| formula | symmetry | system | functional | result |
|---|---|---|---|---|
| Cs$_{2}$AlGaC$_{4}$O$_{12}$ | P$\bar{1}$ | +2% uniaxial strain along [100], other dimensions held | r2SCAN | 50th-percentile optical transition energy 13.12 eV; strain energy 2.194 meV/atom; uniaxial normal stress (compression negative) 3.020 GPa |
| CaZnCdTeO$_{6}$ | R3 | - | r2SCAN | 50th-percentile optical transition energy 9.476 eV |
| lithium aluminum selenide | Aem2 | - | DSH | 50th-percentile optical transition energy 7.799 eV |
| Ga$_{4}$NPAs$_{2}$ | P$\bar{4}$m2 | - | TASK | 50th-percentile optical transition energy 5.457 eV |
| Y$_{3}$GaO$_{6}$ | Cmc2$_{1}$ | at 5 GPa | PBEsol | 50th-percentile optical transition energy 9.148 eV |
| LuGaCl$_{6}$ | C2 | on the lattice of InGaCl6 | TM | 50th-percentile optical transition energy 8.940 eV |
| silver tetracyanoborate | P$\bar{4}$3m | - | r²SCAN+rVV10 | 50th-percentile optical transition energy 8.268 eV |
| tetragonal tungsten(VI) oxide | P4/ncc | +1.5% uniaxial strain along [001], other dimensions held | PBEsol | 50th-percentile optical transition energy 4.490 eV; uniaxial normal stress (compression negative) 2.702 GPa |
| selenium dioxide | Pmc2$_{1}$ | +1.5% biaxial strain in the (100) plane | TASK | 50th-percentile optical transition energy 8.245 eV |
| PdGeS | Pca2$_{1}$ | +1.5% biaxial strain in the (010) plane, other dimensions held | r2SCAN | 50th-percentile optical transition energy 2.200 eV; strain energy 6.619 meV/atom; average in-plane normal stress (+ tensile, − compressive) 4.116 GPa |
| Ba$_{2}$Sc$_{2}$O$_{5}$ | Pbam | at 6 GPa | PBEsol | 50th-percentile optical transition energy 8.153 eV |
| antimony oxybromide | P4/nmm | - | rev-vdW-DF2 | 50th-percentile optical transition energy 4.737 eV |